According to r2SCAN+rVV10, SiH3(NMe2) adsorbed on bare β-Si3N4(10-10) (coverage 0.76 per nm², reacted: split into SiC2H8N (on N) and H (on Si), 1 Si-H bond opened) (remark: not checked against measurements; other products may be lower) has a reactive adsorption energy from the gas (negative if exothermic) of -4.37 eV.
At the HSE06-D3//r2SCAN+rVV10 level, HBr on GaN(10-10) with OH on all top Ga sites and H on all top N sites, one per site (coverage 1.01 per nm², reacted: split into Br (unbound) and H (on O), 1 Br-H bond opened) (remark: not checked against measurements; other products may be lower) shows a reactive adsorption energy from the gas (negative if exothermic) of -1.17 eV.
According to rev-vdW-DF2//r2SCAN+rVV10, MoCl5 adsorbed on an α-cristobalite SiO2(101) slab carrying 4.9 Si-CH3 per nm² (coverage 0.61 per nm², reacted: split into MoCH3Cl4 (with CH3 from the surface, unbound) and Cl (on Si), 1 Mo-Cl bond opened) (remark: not checked against measurements; other products may be lower) has a reactive adsorption energy from the gas (negative if exothermic) of -0.26 eV.
At the r2SCAN+rVV10 level, ClF3 adsorbed on Si(111)-(1×1)-Cl with monolayer Cl termination of the top Si atoms (coverage 0.87 per nm², reacted: split into Cl (on Si), 2 × F (on Si) and SiFCl2 (with Cl2Si from the surface, unbound), 3 Cl-F bonds opened) (remark: not checked against measurements; other products may be lower) shows a reactive adsorption energy from the gas (negative if exothermic) of -9.09 eV.
At the RPBE-D3//r2SCAN+rVV10 level, HNMe2 adsorbed on chlorinated α-Al2O3(0001), with 5.1 terminal Cl and 5.1 bridging OH per nm² (coverage 0.73 per nm², reacted: C2H8N (with H from the surface, unbound)) (remark: not checked against measurements; other products may be lower) shows a reactive adsorption energy from the gas (negative if exothermic) of -1.96 eV.
According to HSE06-D3//r2SCAN+rVV10, ClF3 adsorbed on bare hexagonal La2O3(0001) (coverage 0.83 per nm², reacted: split into FCl (on La) and 2 × F (on La), 2 Cl-F bonds opened) (remark: not checked against measurements; other products may be lower) has a reactive adsorption energy from the gas (negative if exothermic) of -4.49 eV.
According to RPBE-D3//r2SCAN+rVV10, SiHMe3 adsorbed on fluorinated rutile SnO2(110), with 4.7 terminal F and 4.7 bridging F per nm² (coverage 0.78 per nm², reacted: split into SiC2H6 (on F) and CH4 (unbound), 1 Si-H and 1 Si-C bonds opened and 1 C-H bond formed) (remark: not checked against measurements; electrons probably enter the slab's conduction band, so it's sensitive to the cell and method; depends on the slab's thickness; other products may be lower) has a reactive adsorption energy from the gas (negative if exothermic) of -3.22 eV.
At the ωB97M-V//r2SCAN+rVV10 level, Hf(NEtMe)4 adsorbed on hydroxylated bixbyite In2O3(111), with 3.4 bridging OH per nm² (coverage 0.56 per nm², reacted: HfC12H33N4 (with H from the surface, on O)) (remark: not checked against measurements; other products may be lower) shows a reactive adsorption energy from the gas (negative if exothermic) of -2.25 eV.